{"formula": "TeO3", "sg": "R-3c", "case": "+3% uniaxial strain along [0001]", "xc": "PBEsol", "lowest Γ-point phonon frequency excluding acoustic modes (imaginary reported as negative) [cm⁻¹]": 192.1}
{"formula": "antiperovskite InCo3N", "xc": "PBEsol", "lowest Γ-point phonon frequency excluding acoustic modes (imaginary reported as negative) [cm⁻¹]": 163.0}
{"formula": "ordered PtGe0.5Si0.5", "sg": "Cm", "xc": "PBEsol", "lowest Γ-point phonon frequency excluding acoustic modes (imaginary reported as negative) [cm⁻¹]": 88.77, "electron-phonon mass enhancement parameter λ": 0.464, "average distance an electron travels between collisions at room temperature [nm]": 11.91}
{"formula": "sulfur(VI) oxide", "sg": "P21/c", "case": "+3% biaxial strain in the (010) plane, other dimensions held", "xc": "rVV10", "lowest Γ-point phonon frequency excluding acoustic modes (imaginary reported as negative) [cm⁻¹]": 36.95}